{"formula": "ordered YTa0.5Nb0.5O4", "sg": "C2", "case": "+2.4% (010) biaxial strain", "xc": "DFT (PBE)", "remark": "doubtful", "effective mass of electrons [mₑ]": 3.42}